Simulation summary

Al3GaO4 (C2) (-2% biaxial strain in the (001) plane) was studied in r2SCAN meta-GGA (remark: doubtful), where its electron band mass equals 0.84 m₀. Within DFT-LDA, GeC2N2Se2 (P-1) is found to have an electron band mass of 0.68 m₀. Within DFT (PBEsol), Mg3HgSe4 (Pmm2) is found to have an electron band mass of 0.15 m₀. Within DFT (PBEsol), monoclinic Sc3GaAl2N6 (Cm, #8) (-1.6% uniaxial strain along [001]) is found to have an electron band mass of 0.72 m₀. Within HSE06 hybrid DFT, HfTiNi2Si2 (R3m) (-1.5% biaxial strain in the (0001) plane) is found to have an electron band mass of 0.57 m₀. Within GAM, BaCaSnO4 (Cmc21) is found to have an electron band mass of 0.44 m₀. Within DFT (PBEsol), RbSeO4F (P-1) (on the lattice of RbSO4F) is found to have an electron band mass of 2.47 m₀. monoclinic C14H24Ge2 (C2/m, #12) was studied in rVV10 (remark: doubtful), where its electron band mass equals 2.19 m₀. orthorhombic CaN6 (Fddd, #70) (-3.6% biaxial strain in the (100) plane, other dimensions held) was studied in DFT (PBEsol), where its electron band mass equals 0.78 m₀. Within HSE06+D3, tetragonal C5H5NO (P4_12_12, #92) (at 4 GPa) (remark: doubtful) is found to have an electron band mass of 2.29 m₀. orthorhombic BaLuAgS2Te (Cmcm, #63) was studied in r2SCAN meta-GGA, where its electron band mass equals 0.70 m₀. rhombohedral HfTiSnS6 (R-3, #148) (R-3 order with 100% unlike pairs) was studied in r2SCAN+D3(BJ), where its electron band mass equals 0.84 m₀. SiBr4 (I-43m) (at 1 GPa) was studied in rev-vdW-DF2 (remark: doubtful: two programs disagree under rev-vdW-DF2), where its electron band mass equals 1.11 m₀. Within r2SCAN meta-GGA, orthorhombic Ba2TaNbO7 (Amm2, #38) is found to have an electron band mass of 0.96 m₀. Within r2SCAN+rVV10, orthorhombic PZT 50/50 (Pmm2, #25) (-1.5% biaxial strain in the (001) plane) (remark: doubtful) is found to have an electron band mass of 1.14 m₀. tetragonal Sn2SeO5 (P-42_1c, #114) was studied in MS-B86bl, where its electron band mass equals 1.51 m₀.